{"compound": "amorphous-phase AlOF", "system": "ligand transfer F* + AlH(CH3)2 → H* + AlF(CH3)2, which hands H to a top Al atom (originally bonded to 4 F and 2 O), lateral cell area of 1.39 nm²", "method": "r2SCAN+rVV10", "remark": "this method missed its lab check on barriers; a higher saddle may lie on the way; a lower path may exist; one site of one small amorphous model; the barrier may be largely the molecule's release from another site; the saddle may be that of another motion; the starting site has a lower form", "E_a from the adsorbed state [eV]": 1.71, "relative energy of the transition state, with the separated reactants as zero [eV]": -0.29, "reverse activation energy from the adsorbed products [eV]": 1.37}
{"compound": "α-cristobalite SiO2(101) with 4.9 single silanols per nm²", "system": "reaction In-O-H* + GaMe3 → In-O-GaMe2* + CH4 (next cycle's ligand exchange; following O-H* + InMe3 → O-InMe2* + CH4 and then O-InMe2* + H2O → O-InMe(OH)* + CH4 and then O-InMe(OH)* + H2O → O-In(OH)2* + CH4; the grafted In is bonded to one O and one OH of the surface), 1.63 nm² cell", "method": "RPBE//r2SCAN+rVV10", "remark": "r2SCAN+rVV10 missed its lab check on barriers; a barrierless path may exist; a higher saddle may lie on the way; the saddle covers only a later part of the step; the starting surface has a lower form", "activation energy measured from the first image of the path [eV]": 1.76, "energy of the activated complex with the isolated reactants taken as zero [eV]": 0.55}
{"compound": "clean amorphous Al₂O₃ surface", "system": "etch step CH3F(g) → CH3 (on 1 O) + F (on 1 Al), with the surface's O-Al and O-Al formed, and O-Al parted (CH3F breaking its C-F bond), periodic slab with a lateral area of 1.11 nm²", "method": "HSE06-D3(BJ)//r2SCAN+rVV10", "remark": "not checked against measurements; one patch of a glass that a learned potential made", "E_a (from the adsorbed state) [eV]": 1.43, "transition-state energy minus the sum of the isolated reactant energies [eV]": 0.60, "reverse activation barrier [eV]": 2.65}
{"compound": "bare amorphous HfO2", "system": "etch step *HfBr3 + HBr(g) → *HfBr3-Br + H (on 1 O), where Br is shared with Hf and Hf (HBr splitting its H-Br bond; once the site has reacted with 3 HBr), 1.19 nm² cell", "method": "HSE06-D3(BJ)//r2SCAN+rVV10", "remark": "not checked against measurements; a higher saddle may lie on the way; a lower path may exist; a surface atom is also pulled from its site; one patch of a glass that a learned potential made; the saddle covers only a later part of the step; the saddle may be that of another motion", "E_TS − E_IS [eV]": 0.01, "relative energy of the transition state, with the separated reactants as zero [eV]": -0.72, "overall barrier (largest rise from any state to a later one) [eV]": 0.01}
{"compound": "InF₃(01-12) slab", "system": "ligand transfer F* + CCl4 → Cl* + CFCl3, which hands Cl to a top In atom (originally bonded to 6 F), lateral cell area of 1.17 nm²", "method": "RPBE//r2SCAN+rVV10", "remark": "r2SCAN+rVV10 missed its lab check on barriers; the saddle may be that of another motion", "E_a from the adsorbed state [eV]": 1.16, "relative energy of the transition state, with the separated reactants as zero [eV]": 1.48, "reverse activation energy from the adsorbed products [eV]": 1.15}
{"compound": "otherwise pristine GaAs(001)-(2×4)β2", "system": "reaction PH3(g) + Cl* → PH2* + HCl(g) (exchange with a surface group; the molecule's H atom bonds to the surface group's Cl atom, and the rest of the molecule stays on the surface) at a surface Ga atom at the trench's edge, H adsorbed on a neighbouring As atom, 2.55 nm² slab cell", "method": "rev-vdW-DF2//r2SCAN+rVV10", "remark": "not checked against measurements; a higher saddle may lie on the way; the barrier may be largely the molecule's release from another site", "E_a from the adsorbed state [eV]": 1.89, "ΔE‡ measured from the infinitely separated reactants [eV]": 1.12, "reverse activation energy from the adsorbed products [eV]": 0.38}
{"compound": "AlN(10-10) with NH₂ and H coadsorbed on all surface Al and N sites, respectively (one per site)", "system": "reaction N-H* + SiH2(NEt2)2 → N-SiH2(NEt2)* + HNEt2 (first ligand exchange), periodic cell with a 0.93 nm² cross section", "method": "HSE06-D3(BJ)//r2SCAN+rVV10", "remark": "r2SCAN+rVV10 missed its lab check on barriers; a higher saddle may lie on the way; crowded by its periodic images", "activation energy E_a measured from the adsorbed state [eV]": 0.85, "energy of the activated complex with the isolated reactants taken as zero [eV]": -0.03, "reverse activation energy relative to the adsorbed products [eV]": 0.93, "effective barrier with desorption included (largest climb from any state to a later one along the reaction path) [eV]": 0.85}
{"compound": "(0001) surface of β-Si₃N₄ terminated by NH₂ (6.0 nm⁻²) and NH (6.0 nm⁻²)", "system": "etch step (*N)2(*NH)SiF + HF(g) → (*N)2SiF2···*NH2 (HF adding across the Si-N back bond (to *NH); biaxially strained by -4%), periodic slab with a lateral area of 1.38 nm²", "method": "HSE06-D3(BJ)//r2SCAN+rVV10", "remark": "r2SCAN+rVV10 missed its lab check on barriers; a lower path may exist", "E_a (from the adsorbed state) [eV]": 1.85}
{"compound": "GaF3(01-12) at its fivefold site", "system": "ligand transfer F* + Ga(CH3)3 → CH3* + GaF(CH3)2, which hands CH3 to a top Ga atom (originally bonded to 5 F), 2.01 nm² cell", "method": "r2SCAN+rVV10", "remark": "this method missed its lab check on barriers; no saddle was found", "E_TS − E_IS [eV]": 0.00}
{"compound": "hydroxylated MgO(111) (13.1 bridging OH nm⁻²)", "system": "etch step *Mg + *OH + HF(g) → *Mg-F + H2O(g) (HF turning OH into H2O), periodic slab with a lateral area of 0.91 nm²", "method": "r2SCAN+rVV10", "remark": "not checked against measurements; the saddle may be that of another motion", "E_a (from the adsorbed state) [eV]": 1.28, "transition-state energy minus the sum of the isolated reactant energies [eV]": 0.39, "reverse activation energy relative to the adsorbed products [eV]": 1.95}
{"compound": "pristine wurtzite ZnO(10-10)", "system": "ligand transfer O* + BF3 → O-BF2* + F*, which hands F to a top Zn atom (originally bonded to 3 O), lateral cell area of 1.34 nm²", "method": "HSE06-D3(BJ)//r2SCAN+rVV10", "remark": "not checked against measurements; a higher saddle may lie on the way", "E_a from the adsorbed state [eV]": 0.58}
{"compound": "hydroxylated In₂O₃ (bixbyite) (111), 3.4 bridging OH/nm^2", "system": "reaction O-H* + InMe2Cl → O-InMeCl* + CH4 (first ligand exchange), 1.78 nm² slab cell", "method": "ωB97M-V//r2SCAN+rVV10", "remark": "r2SCAN+rVV10 missed its lab check on barriers; a higher saddle may lie on the way", "E_a from the adsorbed state [eV]": 1.70, "ΔE‡ measured from the infinitely separated reactants [eV]": -0.51, "reverse activation energy from the adsorbed products [eV]": 1.70}
{"compound": "Ru(10-10) whose terrace holds 1.1 F atoms per nm²", "system": "etch step *Ru + *F → RuF(g) (the Ru is an adatom, and takes F from the terrace), lateral cell area of 0.92 nm²", "method": "r2SCAN+rVV10", "remark": "not checked against measurements; its electronic state is in doubt; r2SCAN+rVV10's magnetism here may be an artefact; the saddle may be that of another motion", "reaction barrier [eV]": 0.21, "reverse activation energy from the adsorbed products [eV]": 0.16}
{"compound": "H-covered Si(111)", "system": "reaction GeH3SiH3(g) + H* → SiH3* + GeH4(g) (exchange with a surface group; the molecule's Si atom gives one of its own H atoms to the leaving group, and takes the surface's) at a surface Si atom, 1.15 nm² cell", "method": "HSE06-D3(BJ)//r2SCAN+rVV10 with a CCSD(T) cluster correction", "remark": "not checked against measurements", "activation energy E_a measured from the adsorbed state [eV]": 2.03, "energy of the activated complex with the isolated reactants taken as zero [eV]": 1.73, "reverse activation energy relative to the adsorbed products [eV]": 2.20, "effective barrier with desorption included (largest climb from any state to a later one along the reaction path) [eV]": 2.03}
{"compound": "otherwise clean GaP(110)", "system": "reaction In(CH3)2* → InCH3* + CH3* (decomposition of an adsorbed fragment; the group's CH3 moves to a surface Ga atom that is three or more bonds from its site, and its In atom bonds to a surface Ga atom that is three or more bonds from its site) at two bonded surface atoms (Ga-CH3 and P-In(CH3)2), 1.25 nm² cell", "method": "HSE06-D3(BJ)//r2SCAN+rVV10", "remark": "r2SCAN+rVV10 missed its lab check on barriers", "energy barrier [eV]": 0.51, "barrier for the reverse reaction [eV]": 0.28}
{"compound": "H-passivated Ge(111)", "system": "reaction GeH3SiH3(g) + H* → SiH3* + GeH4(g) (exchange with a surface group; the two bonds swap partners) at a surface Ge atom, 1.25 nm² slab cell", "method": "ωB97M-V//r2SCAN+rVV10", "remark": "not checked against measurements", "E_a from the adsorbed state [eV]": 2.55, "ΔE‡ measured from the infinitely separated reactants [eV]": 2.27, "reverse activation energy from the adsorbed products [eV]": 2.76, "overall reaction barrier, maximum energy rise from any state to a subsequent state, including product desorption [eV]": 2.55}
{"compound": "clean Rh(111)", "system": "reaction NMe2* → NMe* + CH3* (ligand's decomposition on a metal; following HNMe2 → NMe2* + H), 0.99 nm² slab cell", "method": "r2SCAN+rVV10", "remark": "not checked against measurements; r2SCAN+rVV10's magnetism here may be an artefact", "energy barrier [eV]": 1.60, "barrier for the reverse reaction [eV]": 1.76}
{"compound": "bare anatase TiO2(101)", "system": "reaction Ti(OiPr)4 → Ti(OiPr)3* + OiPr* (dissociative adsorption), 1.16 nm² cell", "method": "ωB97M-V//r2SCAN+rVV10", "remark": "r2SCAN+rVV10 missed its lab check on barriers; a higher saddle may lie on the way; crowded by its periodic images; the saddle covers only a later part of the step", "E_a from the adsorbed state [eV]": 0.06, "ΔE‡ measured from the infinitely separated reactants [eV]": -2.66, "overall energy barrier (largest rise from any state to a later one) [eV]": 0.06}
{"compound": "amorphous GeS2", "system": "reaction Ge-S + NH3 → Ge-NH2 + H-S of one molecule with one Ge-S bond, at one 2.22 Å bond picked as typical, with the attacked Ge bonded to 4 S, and the leaving S to 2 Ge at an angle of 100° to the bond", "method": "r2SCAN on r2SCAN+rVV10 geometries", "remark": "barely checked against measurements; a learned potential made the glass; other bonds change too; probably about 0.2 eV too low, to judge by coupled cluster on molecules; the highest of 2 saddles; includes the molecule's move from another atom, where it may react more easily", "energy barrier relative to the most stable pre-reaction complex at the bond [eV]": 1.23}
{"compound": "hydrogen-passivated germanium (001) surface with 2×1 periodicity", "system": "reaction SiH2Cl2(g) + H* → SiH2Cl* + HCl(g) (exchange with a surface group; the molecule's Si atom gives one of its own H atoms to the leaving group, and takes the surface's) at a surface Sn atom next to Ge, 2.56 nm² slab cell", "method": "ωB97M-V//r2SCAN+rVV10 with a CCSD(T) cluster correction", "remark": "not checked against measurements", "E_a from the adsorbed state [eV]": 1.86, "ΔE‡ measured from the infinitely separated reactants [eV]": 1.52, "reverse barrier from an intermediate [eV]": 1.68, "overall reaction barrier, maximum energy rise from any state to a subsequent state, including product desorption [eV]": 1.86}
{"compound": "clean GaN(10-10) surface under +1.5% in-plane strain", "system": "reaction NH3(g) → NH2* + H* (dissociative adsorption; NH2 goes to the Ga atom and H to the N atom) at two bonded surface atoms (bare Ga and bare N), 1.35 nm² slab cell", "method": "RPBE//r2SCAN+rVV10", "remark": "r2SCAN+rVV10 missed its lab check on barriers", "E_a from the adsorbed state [eV]": 0.77, "ΔE‡ measured from the infinitely separated reactants [eV]": -0.24, "barrier for the reverse reaction [eV]": 1.12}
{"compound": "OH-functionalized amorphous InGaZnO₄ (6.9 groups/nm²)", "system": "reaction O-H* + InCl3 → O-InCl2* + HCl (first ligand exchange), periodic cell with a 1.16 nm² cross section", "method": "rev-vdW-DF2//r2SCAN+rVV10", "remark": "r2SCAN+rVV10 missed its lab check on barriers; a lower path may exist; a more strongly bound state lies off this path; one patch of a glass that a learned potential made; the gas binds more strongly elsewhere, from where a barrier would be higher", "activation energy E_a measured from the adsorbed state [eV]": 1.25, "effective barrier with desorption included (largest climb from any state to a later one along the reaction path) [eV]": 1.52}
{"compound": "clean TiO₂-terminated (001) surface of tetragonal SrTiO₃", "system": "etch step ClF3(g) → Cl (on 2 O) + 3 F (each on 1 Ti) (ClF3 breaking its Cl-F bond), lateral cell area of 1.21 nm²", "method": "rev-vdW-DF2//r2SCAN+rVV10", "remark": "not checked against measurements; a lower path may exist", "E_a from the adsorbed state [eV]": 0.17, "relative energy of the transition state, with the separated reactants as zero [eV]": -2.01, "reverse activation barrier, E_a,rev [eV]": 2.92}
{"compound": "otherwise clean silicon(111)-2×2 with adatoms", "system": "reaction I* + H* → HI(g) (recombinative desorption) at an adatom and the nearest rest atom (Si-I and Ge-H), 1.54 nm² slab cell", "method": "r2SCAN+rVV10", "remark": "this method missed its lab check on barriers; no saddle was found", "energy barrier [eV]": 2.27}
{"compound": "clean Cu(110)", "system": "reaction SiH2Cl2 → SiH2Cl* + Cl* (dissociative adsorption), 1.08 nm² slab cell", "method": "RPBE//r2SCAN+rVV10", "remark": "r2SCAN+rVV10 missed its lab check on barriers; a lower path may exist", "E_a from the adsorbed state [eV]": 0.05, "ΔE‡ measured from the infinitely separated reactants [eV]": 0.42, "overall energy barrier (largest rise from any state to a later one) [eV]": 0.42}
{"compound": "clean Ge(001)-2×1", "system": "reaction AsH3(g) → AsH2* + H* (dissociative adsorption; AsH2 goes to the B atom and H to the Ge atom) at the two atoms of one dimer (bare Ge and bare B), 2.56 nm² cell", "method": "HSE06-D3(BJ)//r2SCAN+rVV10", "remark": "r2SCAN+rVV10 missed its lab check on barriers", "E_a from the adsorbed state [eV]": 0.76, "ΔE‡ measured from the infinitely separated reactants [eV]": -0.38, "barrier for the reverse reaction [eV]": 1.38}
{"compound": "adsorbate-free GaSb(110)", "system": "etch step (*Cl)(*SbCl)GaCl2 → the surface without it + GaCl3(g) (GaCl3 leaving; once the site has reacted with 3 Cl2), lateral cell area of 1.58 nm²", "method": "RPBE//r2SCAN+rVV10", "remark": "not checked against measurements; it's only for a move to another site; other bonds change too; the saddle may be that of another motion", "E_a (relative to an intermediate) [eV]": 0.46, "reverse activation energy from the adsorbed products [eV]": 1.11, "overall activation energy with desorption included, taken as the largest climb from any state to a later one [eV]": 0.46}
{"compound": "amorphous phase of Y₂Si₂O₇", "system": "reaction Si-O + NH3 → Si-NH2 + H-O of one molecule with one Si-O bond, for the bond with the lowest-energy transition state found", "method": "r2SCAN+rVV10", "remark": "barely checked against measurements; a learned potential made the glass; probably about 0.2 eV too low, to judge by coupled cluster on molecules; the search is unsure in glasses with a metal; the attacked bond doesn't fully break; includes the molecule's move from another atom, where it may react more easily", "energy barrier relative to the most stable pre-reaction complex at the bond [eV]": 1.17}
{"compound": "La₂O₃ (0001) (hexagonal, hydroxylated, 10.0 OH/nm²)", "system": "reaction O-H* + O-Ti(NMe2)3* → (O)2Ti(NMe2)2* + HNMe2 (later ligand exchange; following O-H* + Ti(NMe2)4 → O-Ti(NMe2)3* + HNMe2; the grafted Ti is bonded to one O and one OH of the surface), 1.20 nm² slab cell", "method": "ωB97M-V//r2SCAN+rVV10", "remark": "r2SCAN+rVV10 missed its lab check on barriers", "energy barrier [eV]": 0.33, "reverse activation energy from the adsorbed products [eV]": 0.17}
{"compound": "clean InAs(110)", "system": "reaction As(CH3)3(g) → As(CH3)2* + CH3* (dissociative adsorption; As(CH3)2 goes to the As atom and CH3 to the In atom) at two bonded surface atoms (bare In and bare As), 1.57 nm² cell", "method": "RPBE//r2SCAN+rVV10", "remark": "r2SCAN+rVV10 missed its lab check on barriers; a lower path may exist", "E_a from the adsorbed state [eV]": 2.34, "ΔE‡ measured from the infinitely separated reactants [eV]": 2.17, "barrier for the reverse reaction [eV]": 2.03}
{"compound": "monolayer WSe2", "system": "etch step Cl2(g) → Cl (held as an anion, near the surface but with no covalent bond to it) + Cl (on 1 Se) (Cl2 breaking its Cl-Cl bond), periodic slab with a lateral area of 1.51 nm²", "method": "RPBE//r2SCAN+rVV10", "remark": "not checked against measurements", "E_a (from the adsorbed state) [eV]": 1.35, "transition-state energy minus the sum of the isolated reactant energies [eV]": 1.38, "reverse activation barrier [eV]": 0.21}
{"compound": "3C-SiC(001)-2×1, otherwise covered with H", "system": "reaction SiH4(g) → SiH3* + H* (dissociative adsorption) at the two atoms of one dimer (bare Si and bare Si), 1.52 nm² slab cell", "method": "RPBE//r2SCAN+rVV10", "remark": "r2SCAN+rVV10 missed its lab check on barriers", "E_a from the adsorbed state [eV]": 0.20, "ΔE‡ measured from the infinitely separated reactants [eV]": 0.27, "barrier for the reverse reaction [eV]": 2.54, "overall energy barrier (largest rise from any state to a later one) [eV]": 0.27}